Au_{Pd} in Cu₄Pd (C2/m, #12) (on 1 of 6 sublattice sites) was studied in r²SCAN, where its lattice constant a equals 8.166 Å, its lattice constant b equals 3.674 Å, its lattice constant c equals 5.777 Å, its mean distance from the doped site to its 12 nearest neighbours equals 2.623 Å and its change in volume per atom equals 0.769 %.